Calculated properties

formula	symmetry	case	method	remark	result
underdense amorphous InGaZnO4 of density 5.24 g/cm³	-	O atom (neighbours Zn at 1.92 Å (which has 3 O), Zn at 2.07 Å (5 O), In at 2.15 Å (5 O), In at 2.18 Å (4 O); 2.98 Å from the defect) at interstitial H (charge -1; as H on metal; nearest metals In at 1.7 Å, Ga at 3.1 Å, Ga at 3.5 Å, Zn at 3.7 Å and Ga at 3.7 Å)	LAK on r2SCAN geometries	such values missed their lab check; a learned potential made the glass; usually not the lowest form at this charge	¹⁷O QCC (C_Q) -3.47 MHz; electric field gradient asymmetry parameter 0.13
clean Si-Co-Si trilayer-terminated CoSi2(111)	-	surface Co atom (bonded to 7 Si, and to Al of the adsorbate; 0.6 Å below the adsorbate-free surface's top heavy atom; one of 3 alike) beside reacted AlEt3 (split into C2H5Al (on Co and Si) and 2 × C2H5 (on Si)), θ = 0.91 nm⁻²	r2SCAN+rVV10	other products may be lower	shortest Co–Si bond length 2.26 Å; longest Co–Si bond 2.36 Å; length of the Co-Al bond to the adsorbed species 2.72 Å
amorphous oxide with a metal composition of In:Ga:Zn = 2:2:1	-	O atom (bonded to 3 In and 1 Ga at 1.93 to 2.53 Å), pristine structure from quench run 6	r2SCAN with semicore states	such values missed their lab check; a learned potential made the glass	¹⁷O QCC (C_Q) 3.47 MHz
step Ru(CH2CHCHCH2)* + O* ⟶ CH2CHCHCH2O* + Ru* on the Ru(10-15) slab	-	-	r2SCAN+rVV10//rev-vdW-DF2	the same calculation in rev-vdW-DF2 missed its lab check; an earlier saddle may be higher	activation energy relative to the separately adsorbed reactants 2.64 eV
hydroxylated monoclinic HfO2(-111) with 2.3 terminal and 2.3 bridging OH/nm²	-	reaction O-H* + Hf(NEtMe)4 → O-Hf(NEtMe)3* + HNEtMe (first ligand exchange), lateral cell area of 1.31 nm²	r2SCAN+rVV10	-	transition-state interatomic distance of the H–N bond made in the reaction 1.45 Å; transition-state interatomic distance of the Hf–O bond made in the reaction 2.18 Å; d(O–H) at the TS (bond cleaved) 1.09 Å; d(Hf–N) at the TS (bond cleaved) 2.26 Å; lower bound on ν‡ (imaginary mode, absolute value) 398 cm^-1
tetragonal Al3Ti	I4/mmm, No. 139	unsupported (001) film with a thickness of 0.64 nm, made, D022 structure, 3 atomic layers, both faces Al-terminated	r2SCAN	-	separation of atomic planes 1 and 2 from the top after relaxation 2.046 Å; separation of atomic planes 2 and 3 from the top after relaxation 2.046 Å
a shorted capacitor of tetragonal (P4mm) PbTiO3 (001) between SrO-ended SrIrO3(001) electrodes	-	17 cation planes thick, ending in TiO2, cubic perovskite SrIrO3 strained to fit the film, abrupt single-domain model	r2SCAN+rVV10	not checked against measurements	relative change in out-of-plane lattice spacing from bulk to film center at the same in-plane lattice -3.5 %; avg. out-of-plane polar cation–anion offset (bulk) 0.41 Å
one Li interstitial in carbon-doped oxide (SiCOH) with a methyl-to-Si ratio of 1/3	-	total charge +1, sample mean over the set of cells	r2SCAN	the glass is a bond-switching model	Bader charge of lithium (Li) at the saddle point of the diffusion hop 0.93 e; M_tot (migration transition state) 0 Bohr magnetons; nearest-neighbour distance of Li at the migration saddle point 1.99 Å; E_strain of the glass (transition state of migration) 0.61 eV
clean Cu(111)	-	F atom (bonded to Ge) of intact adsorbed GeF4, θ = 1.14 nm⁻²	RPBE ΔSCF on r2SCAN+rVV10 geometries	not checked against measurements; at best metastable, as a reacted form is lower	F 1s binding energy shift relative to F bonded to Ge in gas-phase GeF4 (work function of the adsorbate-free surface added) -5.05 eV
perovskite-type RbTaO3	-	stress-free, space group Amm2	r2SCAN+rVV10	not checked against measurements; one mode may be slightly unstable	⟨Rb–X⟩ bond length 2.850 Å; shortest Rb–X bond (X = any bonded atom) 2.817 Å; ECoN(Rb) 12.0; maximum Rb displacement from the ideal position 0.04 Å; ⟨Ta–X⟩ bond length 2.005 Å; shortest Ta–X bond (X = any bonded atom) 1.940 Å
the reaction SiCl4* → SiCl3* + Cl* on Si-terminated tetragonal MoSi2(112) precovered with 7.3 N per nm²	-	1.24 nm² cell	harmonic transition-state theory on rev-vdW-DF2	this method missed its lab check on clean surfaces' barriers; the surface itself rearranges; the layer rearranges into a lower form than its reference; the layer has a lower arrangement that the search missed; may include a further rebuilding of the surface	log10 of the reverse rate coefficient in s⁻¹ per surface site at 300 °C, for unit coverages of the reacting species -1.9
gaseous Ru(C2H4)(CO)3⁺	-	cation of: tricarbonyl(ethylene)ruthenium	ωB97M-V//ωB97X-D3(BJ)	-	multiplicity of the electronic ground state 2
Y substitutional at the Mo site of freestanding single-layer 2H-MoSe2	-	-	rev-vdW-DF2	a lower bound, as the guest's own compounds aren't counted; not checked against measurements	E_form (neutral, Mo-rich, hcp Y reservoir) 0.42 eV; E_form (neutral, Se-rich, hcp Y reservoir) -1.43 eV
wurtzite ZnO with Li on 25% of the cation sites and B on 25% of the cation sites	-	stress-free, one quasi-random Zn24Li12B12O48 cell	LDA	not checked against measurements	stiffened longitudinal acoustic velocity along c 5.17 km/s
SiClF3* → SiF3* + Cl* step on the Si-terminated IrSi(011) slab (axes b < a < c)	-	-	optB88-vdW//rev-vdW-DF2	not checked against measurements	Δ_rE for separately adsorbed species -1.42 eV
orthorhombic Si2N2O	Cmc21, No. 36	C–vacancy defect pair (C_N–V_O), charge +2, spin 1/2, about C1 symmetry, nucleus: Si with 1 O at 1.62 Å, 2 N at 1.72 Å and 1 C at 1.81 Å, 1.81 Å from the atom with the most spin	r2SCAN on HSE06 geometries	-	Voronoi spin population of the atom 0.010 electrons
Ge–Ge bond cleavage in the SiGe cluster model GeH(GeH3)(SiH3)-GeH3 by HF2⁻ in aqueous solution	-	3 additional explicit water molecules, 1 M etchant, direct pathway without adduct formation	ωB97M-V/SMD//B3LYP-D4	this method missed its lab check; ωB97M-V's barriers for Ge and SiGe are far above those from measured etch rates	effective activation Gibbs energy at 25 °C (maximum rise above the lowest preceding minimum, reactants included) 148.6 kJ mol⁻¹; log10(k_Eyring/s⁻¹) per bond at 25 °C with 1 mol/L etchant -13.2; log_10 of the second-order transition-state theory rate constant per bond in M⁻¹ s⁻¹ (25 °C, dilute limit) -13.2
CH2CH2CCCHCHC(a) → CHCH2CCCHCHC(a) + H(a) on the Ir(211) facet	-	-	rev-vdW-DF2	not checked against measurements	Δ_rE for separately adsorbed species -0.28 eV
the gas-phase ion-pair formation e⁻ + AlCl(SMe) → AlCl⁺ + SMe⁻ + e⁻	-	-	B2GP-PLYP-D3(BJ)//ωB97X-D3(BJ)	not checked against measurements	0 K thermochemical limit for the reaction 9.21 eV
monoclinic ZrO2(-111), hydroxylated (4.5 bridging OH per nm²)	-	reaction O-H* + Ru(EtCp)2 → O-Ru(EtCp)* + EtCpH (Ru(EtCp)2 = bis(ethylcyclopentadienyl)ruthenium) at a full inhibitor layer of 3-hexyne (bound by hexyne + H* → C6H11*; 3.0 per nm²), less one molecule per cell,, slab cell with a surface area of 1.33 nm²	HSE06-D3(BJ)//r2SCAN+rVV10	not checked against measurements; the reference layer relaxed to a lower form	TS energy relative to separated reactants 1.43 eV; activation barrier from the adsorbed state 2.23 eV; transition-state energy difference between the inhibited and uninhibited surfaces (inhibited − uninhibited, each at its best site) 0.64 eV; reaction energy to the adsorbed products, relative to the separated reactants 1.31 eV; ΔE_r for non-interacting reactants going to non-interacting products 2.34 eV
hydroxyl-covered α-Al2O3(0001) surface bearing 15.3 bridging OH groups nm⁻²	-	reaction O-H* + MoOCl4 → O-MoOCl3* + HCl (first ligand exchange), lateral cell area of 1.37 nm²	transition-state theory on HSE06-D3(BJ)//r2SCAN+rVV10	r2SCAN+rVV10 missed its lab check on barriers; a lower path may exist; the products lie above the transition state	log₁₀ of the first-order rate constant for crossing the barrier from an intermediate, in s⁻¹, at 100 °C 7.3; log₁₀ of the first-order rate constant for crossing the barrier from an intermediate, in s⁻¹, at 200 °C 8.5; log₁₀ of the first-order rate constant for crossing the barrier from an intermediate, in s⁻¹, at 300 °C 9.3; log₁₀ of the first-order rate constant for crossing the barrier from an intermediate, in s⁻¹, at 400 °C 9.9
a free-standing (110) film of 6 cation layers cut from tetragonal (P42/nmc) Hf0.5Zr0.5O2	-	indexed on a 3.6 × 3.6 × 5.2 Å cell, Hf and Zr in alternate planes, with 1 HCl taken up on each face per 26 Å² cell	HSE06 on r2SCAN+rVV10 geometries	not checked against measurements; it may have no barrier to the lower form; sensitive to the arrangement of H; only metastable; the k-mesh can miss a band edge	bulk-referenced electron affinity (average of the two surfaces) 2.54 eV
aqueous [Ca(NH3)(H2O)7]²⁺	-	square antiprismatic, singlet	ωB97M-V/SMD//B3LYP-D4 with no outer waters	-	Ca IAO atomic charge 1.75 e; intrinsic atomic orbital charge on the ammonia ligand 0.04 e; average intrinsic atomic orbital (IAO) charge per coordinated water molecule 0.03 e; highest IAO charge on any H atom 0.424 e
the reaction CH2OH* → CH2* + OH* on Mo(110)	-	-	rev-vdW-DF2	-	d(C–O) at the transition state for the bond being cleaved 1.73 Å; ν_imag of the transition state (magnitude, slab frozen) 396 cm^-1; Q_ads^TS (Bader, net) -0.72 e; ZPVE correction to the forward barrier height -0.07 eV
Zn/Si co-substituted AlN in the layered hexagonal phase, kept flat, with cation-site fractions of 16.7% and 16.7%, respectively	-	zero stress, one Al32Zn8Si8N48 special quasirandom structure (SQS)	r2SCAN+rVV10	not checked against measurements	cell length a 3.280 Å; c-axis lattice constant 4.209 Å
vacancy-compensated Al-doped Pca2₁ Hf0.5Zr0.5O2, Al on 6.25% of cation sites and vacancies on 1.56% of O sites	-	(001)-oriented film at 0% epitaxial strain, biaxial, one Hf15Zr15Al2O63 special quasirandom structure, uniform switching through the t-phase	PBEsol	not checked against measurements; the tetragonal structure is distorted	polarization switching barrier 45.3 meV per formula unit; energy of the polarization-reversed state with respect to the starting state, for a fixed dopant arrangement 34.1 meV per formula unit; P_s along c (ΔP/2) 44.8 μC/cm²
amorphous oxide with a metal composition of In:Ga:Zn = 4:2:3	-	Ga atom (bonded to 4 O at 1.81 to 1.90 Å), pristine structure from quench run 6	LAK on r2SCAN geometries	such values missed their lab check; a learned potential made the glass; the sign means little, as η is near 1	⁷¹Ga quadrupole coupling C_Q (eQV_zz/h) -19.1 MHz
amorphous Si3N4 surface with 4.3 NH2 nm⁻² and 4.3 NH nm⁻²	-	bis(ethylcyclopentadienyl)ruthenium adsorbed on a full inhibitor layer of acetylacetone (enol) (bound by Hacac + NH2* → C5H7O2* + NH3; 3.4 per nm²), slab cell with a surface area of 1.16 nm²	transition-state theory on r2SCAN+rVV10	not checked against measurements; one patch of a glass that a learned potential made; the slab has a lower form; with estimated vibrations	activation energy for molecular desorption from the Arrhenius equation at 250 °C 0.65 eV; log10(A_des / s⁻¹) for molecular desorption at 250 °C 18.2; 150 °C rate constant for desorption as the intact molecule, as log10(k/s⁻¹) 10.4; 250 °C rate constant for desorption as the intact molecule, as log10(k/s⁻¹) 11.9; 350 °C rate constant for desorption as the intact molecule, as log10(k/s⁻¹) 12.9
Cl on O's site in amorphous In-Ga oxide (In:Ga = 3:1)	-	-	r2SCAN	a learned potential made the glass; not checked against measurements	standard deviation over sites of the reaction energy for filling the O vacancy from ½Cl2 (charge +2 when empty, +1 when filled, Fermi level at the CBM) 0.47 eV
amorphous oxide with a metal composition of In:Ga:Zn = 2:1:2	-	O atom (neighbours Zn at 2.05 Å (which has 4 O), Zn at 2.06 Å (4 O), In at 2.13 Å (5 O), In at 2.38 Å (5 O); 2.29 Å from the defect) at an O vacancy holding one H (charge +1; as H on metal; the missing O was bonded to 3 In and 1 Ga; nearest metals Ga at 1.8 Å, In at 2.4 Å, In at 2.5 Å, In at 2.5 Å and Ga at 3.6 Å)	LAK ΔSCF on r2SCAN geometries	not checked against measurements; a learned potential made the glass; without the cell's charged background, about 0.2 eV higher per unit of positive charge	O 1s core-level binding energy shift relative to the O average in the defect-free film 0.01 eV
two-atom system of uncharged Se and Os in free space	-	lowest electronic state found, head-on collision, vs. center-of-mass energy	scalar-relativistic Hartree-Fock	not checked against measurements	distance of closest approach at 300 eV 0.919 Å; distance of closest approach at 1000 eV 0.679 Å; distance of closest approach at 3000 eV 0.503 Å
gas-phase reaction Si(NMe2)3(OtBu) → Si(NMe2)3 + OtBu	-	-	ωB97M-V//PBE0-D3(BJ)	not checked against measurements	bond strength as the dissociation enthalpy at T = 298 K 518.1 kJ mol⁻¹; reaction free energy at 298 K and 1 bar 453 kJ mol⁻¹; reaction free energy at 500 K and 1 bar 407 kJ mol⁻¹; reaction free energy at 700 K and 1 bar 363 kJ mol⁻¹